Compound	Case	Functional	Remark	Result
TaIr<sub>3</sub> on AlP(110)	-	r2SCAN with HSE06 band edges	this method failed its lab check	electron barrier height 0.69 eV; hole barrier height 1.57 eV
La<sub>5</sub>Si<sub>3</sub> on CdS(10-10)	-	r2SCAN	-	interfacial energy per unit area (γ<sub>int</sub>) -2.01 J/m^2
NbB on Ga2AsSb(001)	-	r2SCAN with HSE06 band edges	this method failed its lab check	electron barrier height 0.28 eV; hole barrier height 0.13 eV
Fm-3m MgO(100) on Im-3m Nb(100)	-	r2SCAN+rVV10	this method missed its lab check	electronic contribution to the film's out-of-plane dielectric constant 3.02
Pa-3 MgTe<sub>2</sub>(100) grown on P4<sub>2</sub>/nmc HfO<sub>2</sub>(001)	-	r2SCAN+rVV10 with HSE06 band edges	-	valence band offset E<sub>v</sub>(MgTe<sub>2</sub>) − E<sub>v</sub>(HfO<sub>2</sub>) 3.76 eV; conduction band offset E<sub>c</sub>(MgTe<sub>2</sub>) − E<sub>c</sub>(HfO<sub>2</sub>) -0.81 eV
C2/m Nb6C5(11-1) on P-4m2 AlInAs2(100) [zincblende (110)]	-	r2SCAN+rVV10	-	closest atomic contact across the interface 2.49 Å; interface dipole (ID) -0.80 eV
P4<sub>2</sub>/mnm IrO<sub>2</sub>(101) on a C2/c Ba<sub>2</sub>ZnO<sub>3</sub>(001) substrate	-	r2SCAN+rVV10 with HSE06 band edges	this method failed a lab check: a barrier's change between two metals on one substrate	electron barrier height 2.72 eV; hole barrier height 1.75 eV
SrGe on diamond(001)	-	r2SCAN	-	interfacial energy per unit area (γ<sub>int</sub>) 4.21 J/m^2
P4<sub>2</sub>/nmc HfO<sub>2</sub>(001) grown on I4mm BaSrTi<sub>2</sub>O<sub>6</sub>(110) [perovskite (100)]	-	r2SCAN+rVV10 with HSE06 band edges	-	valence band offset E<sub>v</sub>(HfO<sub>2</sub>) − E<sub>v</sub>(BaSrTi<sub>2</sub>O<sub>6</sub>) -0.98 eV; conduction band offset E<sub>c</sub>(HfO<sub>2</sub>) − E<sub>c</sub>(BaSrTi<sub>2</sub>O<sub>6</sub>) 2.02 eV
Pd<sub>5</sub>In<sub>3</sub> on Ge(001)	-	r2SCAN with HSE06 band edges	this method failed its lab check	electron barrier height 0.64 eV; hole barrier height 0.01 eV
P21/m TiS3(001) on P42/mnm TiO2(100)	-	r2SCAN+rVV10 with HSE06 band edges	-	valence band offset E<sub>v</sub>(TiS<sub>3</sub>) − E<sub>v</sub>(TiO<sub>2</sub>) 2.42 eV; conduction band offset E<sub>c</sub>(TiS<sub>3</sub>) − E<sub>c</sub>(TiO<sub>2</sub>) 0.13 eV
ML ZrS<sub>3</sub>/PdTe<sub>2</sub>	-	r2SCAN+rVV10 with HSE06 band edges	this method failed a lab check: a barrier's change between two contacts, against spectra	electron barrier height 0.253 eV; hole barrier height 1.771 eV
F-43m BP(110)/F-43m AlSb(110) interface	-	r2SCAN+rVV10	-	separation work 1.45 J/m^2; closest atomic contact across the interface 2.24 Å; interface dipole (ID) 1.01 eV
P6<sub>3</sub>/mmc Zr(0001)/R-3m PtCoO<sub>2</sub>(0001) interface	-	r2SCAN+rVV10	-	separation work 7.14 J/m^2; closest atomic contact across the interface 2.50 Å; interfacial contact potential -0.89 eV
MoTl on amorphous ZrO2	-	r2SCAN	a learned potential made the glass	vacuum work function of the separated metal slab 3.805 eV; work of separation W<sub>sep</sub> without relaxation 0.607 J/m^2
I-42d AgAlS<sub>2</sub>(101) grown on C2/m MgV<sub>2</sub>O<sub>6</sub>(001)	-	r2SCAN+rVV10 with HSE06 band edges	-	valence band offset E<sub>v</sub>(AgAlS<sub>2</sub>) − E<sub>v</sub>(MgV<sub>2</sub>O<sub>6</sub>) 2.23 eV; conduction band offset E<sub>c</sub>(AgAlS<sub>2</sub>) − E<sub>c</sub>(MgV<sub>2</sub>O<sub>6</sub>) 1.44 eV
Fm-3m ErSb(100) on a C2/c Y<sub>2</sub>SiO<sub>5</sub>(10-1) substrate	-	r2SCAN+rVV10 with HSE06 band edges	this method failed a lab check: a barrier's change between two metals on one substrate; 4f levels left out	electron barrier height 1.87 eV; hole barrier height 4.69 eV
P6<sub>1</sub> In<sub>2</sub>Se<sub>3</sub>(10-10) grown on Cmcm MgTi<sub>2</sub>O<sub>5</sub>(001)	-	r2SCAN+rVV10 with HSE06 band edges	-	valence band offset E<sub>v</sub>(In<sub>2</sub>Se<sub>3</sub>) − E<sub>v</sub>(MgTi<sub>2</sub>O<sub>5</sub>) 1.71 eV; conduction band offset E<sub>c</sub>(In<sub>2</sub>Se<sub>3</sub>) − E<sub>c</sub>(MgTi<sub>2</sub>O<sub>5</sub>) -0.87 eV
β-Al<sub>0.75</sub>In<sub>0.25</sub>GaO<sub>3</sub>/β-Al<sub>0.75</sub>Ga<sub>1.25</sub>O<sub>3</sub> heterostructure, pseudomorphic on β-Ga<sub>2</sub>O<sub>3</sub>(010)	-	a dielectric-dependent hybrid+SOC	-	conduction band offset E<sub>c</sub>(β-Al<sub>0.75</sub>Ga<sub>1.25</sub>O<sub>3</sub>) − E<sub>c</sub>(β-Al<sub>0.75</sub>In<sub>0.25</sub>GaO<sub>3</sub>) 0.241 eV; calculated bandgap of β-Al<sub>0.75</sub>In<sub>0.25</sub>GaO<sub>3</sub> 5.541 eV; calculated bandgap of β-Al<sub>0.75</sub>Ga<sub>1.25</sub>O<sub>3</sub> 5.781 eV
Pmc21 ScAlN2(110) on Pm-3m FeCo(110)	-	r2SCAN+rVV10	this method missed its lab check	electronic contribution to the film's out-of-plane dielectric constant 5.37
P6<sub>3</sub>mc ZnS(10-10) [4H polytype]/Fm-3m NaBr(110) interface	-	r2SCAN+rVV10	-	separation work 0.36 J/m^2; closest atomic contact across the interface 2.55 Å; interface dipole (ID) 1.07 eV
crystalline NbWC<sub>2</sub>–a-ZrO<sub>2</sub> interface, with 4.5 interfacial O atoms per nm²	-	r2SCAN	a learned potential made the glass; this method failed its lab check	effective work function (EWF) 3.989 eV
P6<sub>3</sub>/mcm Sc<sub>5</sub>Ge<sub>3</sub>(0001)/P-3m1 SrZn<sub>2</sub>P<sub>2</sub>(0001) interface	-	r2SCAN+rVV10	this method failed a lab check: work of separation	separation work 2.10 J/m^2
CoSi on Si(111), with B segregated at the interface	-	r2SCAN with HSE06 band edges	this method failed its lab check	electron barrier height 0.80 eV; hole barrier height 0.32 eV
F-43m YNiSb(100) grown on Fm-3m BaS(100)	-	r2SCAN+rVV10 with HSE06 band edges	-	valence band offset E<sub>v</sub>(YNiSb) − E<sub>v</sub>(BaS) 2.91 eV; conduction band offset E<sub>c</sub>(YNiSb) − E<sub>c</sub>(BaS) 0.25 eV
Pnma Sr<sub>2</sub>Ge(001) grown on P-4m2 AlGaAs<sub>2</sub>(001) [zincblende (100)]	-	r2SCAN+rVV10 with HSE06 band edges	-	valence band offset E<sub>v</sub>(Sr<sub>2</sub>Ge) − E<sub>v</sub>(AlGaAs<sub>2</sub>) 0.23 eV; conduction band offset E<sub>c</sub>(Sr<sub>2</sub>Ge) − E<sub>c</sub>(AlGaAs<sub>2</sub>) -0.74 eV
crystalline Ti<sub>3</sub>TaC<sub>4</sub>–a-Al<sub>2</sub>O<sub>3</sub> interface, with 7 interfacial O atoms per nm²	-	r2SCAN	a learned potential made the glass	vacuum work function of the separated metal slab 5.017 eV
Zn in place of Ga at the interface of Pd(001) on GaAs(001)	0.78×10¹⁴ per cm²	r2SCAN	the reference site may not be converged; an idealized interface; this method failed its lab check on Si and Ge	ΔE<sub>seg</sub> (GaAs bulk → interface) -0.38 eV
C2/m Pt3Si(110) on P63/mmc Ti2AlN(0001)	-	r2SCAN+rVV10	-	separation work 5.41 J/m^2; closest atomic contact across the interface 2.46 Å; interfacial contact potential 0.65 eV
W(110)/ruthenium diboride-type RuB<sub>2</sub>(110) stack	-	r2SCAN+rVV10	-	interfacial distance 1.76 Å
Pm-3m FeNi<sub>3</sub>(111)/R-3m Ge<sub>4</sub>As<sub>2</sub>Te<sub>7</sub>(0001) interface	-	r2SCAN+rVV10	this method failed a lab check: work of separation	separation work 1.59 J/m^2
P6/mmm CoSn(0001) on Fm-3m ZrO2(111)	-	r2SCAN+rVV10	this method failed a lab check: work of separation	separation work 1.42 J/m^2